r²SCAN gives RbTaO3 (No. 160) a r2SCAN high-frequency relative permittivity of 4.79.
an optimally tuned hybrid (PBE-based) predicts that NaBi2O2Cl3 (No. 139) has a SR exact-exchange weight from optimal tuning of 51.9 % and a second central moment of the Wannier function used in the tuning procedure of 1.50 Å².
r2SCAN, from the Fermi surface predicts that PdBe12 (No. 139) has a direction-averaged plasma frequency of 3.98 eV.
GGA-PBE predicts that RhBi2 (No. 140) has a theoretical bandgap of 0.00 eV. Experiment gives RhBi2 (phase not stated) a band gap of 0 eV (a metal, no gap).